Simulation summary

Calculations on substitutional Ta solute on the Al site at a coherent (111) twin boundary in ScAl3 (Pm-3m, no. 221) (mirror twin) with PBEsol on rescaled r2SCAN geometries (VASP) (remark: not checked against measurements) yield an E_seg at the site nearest the fault plane, negative for binding of -0.024 eV and a minimum segregation energy among sites near the fault, negative if attractive of -0.072 eV.
Calculations on one impact of a neutral 50 eV Ar atom on uncovered amorphous Al2O3 surface (along the normal, targeting a point 0.1 Å from the highest Al, on a line 0.10 Å from Al 0.5 Å below the top and 1.69 Å from O at the top, slab at 0 K, depths under the host's highest atom (negative = above)) with r2SCAN molecular dynamics (remark: one trajectory, not a mean; a learned potential made the glass) yield a potential energy gain after 39.1 fs of 22.02 eV, a potential energy gain after 65.2 fs of 25.14 eV, a potential energy gain after 89.1 fs of 25.66 eV, a potential energy gain after 113.2 fs of 26.44 eV, a potential energy gain after 136.3 fs of 24.28 eV and a potential energy gain after 177.3 fs of 22.13 eV.